r2SCAN+rVV10 predicts that the etch step *RhF2 + *F → RhF3(g) (the Rh is an adatom, and takes F from the terrace) on Rh(111) with 1.0 F per nm² on its terrace (0.99 nm² cell) (remark: r2SCAN+rVV10's magnetism here may be an artefact) has a Bader charge of the reacting F atom at the transition state of -0.65 e.
scalar-relativistic Hartree-Fock predicts that an isolated neutral Al–Cs atom pair (state: lowest found, energy reference: free atoms) (remark: not checked against measurements) has an interaction energy at a separation of 1.2 Å of 74.04 eV, an interaction energy at a separation of 1.3 Å of 53.94 eV, an interaction energy at a separation of 1.4 Å of 39.16 eV, an interaction energy at a separation of 1.5 Å of 28.36 eV, an interaction energy at a separation of 1.6 Å of 20.56 eV and an interaction energy at a separation of 1.8 Å of 10.98 eV.